DFT results

LDA run on wurtzite aluminium nitride in P63mc, no. 186 finished: CBM effective mass = 0.32 mₑ